{"compound": "2H-MoS2", "space_group": "P63/mmc", "system": "O on S's site next to Ti on Mo's site, 2H polytype, at the measured lattice, charge -1, Cs symmetry, local vibrational mode: the 2nd highest of 3", "method": "r²SCAN", "remark": "may lie within the host's longitudinal optical band", "kinetic energy distribution (KED) fraction for the O atom in the defect": 0.86, "higher of the kinetic energy distribution (KED) fractions for the 2 molybdenum atoms 2.05 Å from the defect's oxygen": 0.04, "fraction of the mode's kinetic energy on a Mo atom 2.05 Å from the defect's O atom (smaller fraction of 2 such atoms)": 0.04, "squared amplitude of the normalized mass-weighted eigenvector on a Ti atom 2.00 Å from the defect O": 0.02, "angle of the mode eigenvector to the crystallographic c axis at the defect's oxygen atom [°]": 90}
{"compound": "ZnO (zinc(II) oxide)", "system": "(N_O + Li_i) complex, charge 0, Cs symmetry, atom: the defect's N, with 4 Zn and 1 Li as neighbours", "method": "r²SCAN", "Einstein frequency along the stiffest axis (all other atoms fixed) [cm⁻¹]": 599, "second-highest vibrational wavenumber from the single-atom partial Hessian (all other atoms frozen) [cm⁻¹]": 588, "ν̃_E (softest axis, all other atoms fixed) [cm⁻¹]": 568}
{"compound": "first intermediate in the aqueous cleavage of the Ge-Ge bond of Ge(OH)2F-GeH3 (a cluster model of germanium) by water", "system": "3 further explicit waters, in pure water, associative path; at this point: adduct", "method": "B3LYP-D4/C-PCM", "Ge-Ge bond distance (bond to the leaving group) [Å]": 2.438}
{"compound": "[Hg(C2H4NO2)2] dissolved in water", "system": "seesaw, singlet, ligand bound by 2 amine N and 2 carboxyl O; ligand, in any protonation state: glycinate", "method": "B3LYP-D4/C-PCM with 12 explicit outer waters", "mean Hg–N_amine distance [Å]": 2.130, "average Hg–O(carboxyl) bond length [Å]": 2.578, "hydrogen-bond number NHB (donor: solute, acceptor: outer waters)": 4, "number of hydrogen bonds accepted from outer-sphere water molecules": 5}